Computed values

| Formula | Symmetry | System | Theory | Remark | Result |
|---|---|---|---|---|---|
| Ge3SiC2 | P3m1 | - | r2SCAN+rVV10 | - | lattice constant a 3.045 Å; lattice constant c 11.45 Å; density 4.876 g/cm³; mean distance to the nearest neighbour 1.976 Å |
| intermetallic FeCoNi2 | R-3m | - | LDA (VWN) | - | net moment 1.3 μB/atom |
| intermetallic RbMgNdHg | F-43m | - | PET-OMat-S (machine-learned potential) | not the ground state | longitudinal speed of sound in a polycrystal 2.475 km/s; transverse speed of sound in a polycrystal 1.300 km/s; elastic Debye temperature 134.3 K |
| ordered Si0.5Ge0.25Sn0.25 | Pmm2 | sheared by +3% between the [100] and [001] axes | PET-MAD-S 1.6 (machine-learned potential) | without LO-TO splitting | top optical phonon 456 cm-1 |